DFT results

We ran DFT-PBEsol on SiO2 (I41/amd) and found that its average electron effective mass is 0.42 m_e. In experiments on SiO2 (amorphous), the electron mass is 0.5 m_e (film, tunnelling effective mass, thermally grown thin oxide, Fowler-Nordheim tunnelling).

We ran PBE+D3(BJ) on S (No. 152) ((11-20) biaxial strain, ε = +0.8%) and found that its a is 4.343 angstrom, its cell parameter along the c axis is 4.446 angstrom, its mass density is 2.218 g/cm3, its average distance from each atom to its closest neighbor is 2.081 angstrom, its shortest center-to-vertex distance in the S coordination polyhedron is 2.081 angstrom and its maximum distance from S to its first-shell neighbors is 2.081 angstrom. In the lab, unstrained S (octahedral (orthorhombic), Fddd) shows a density of 2.07 g/cm³ (273 K).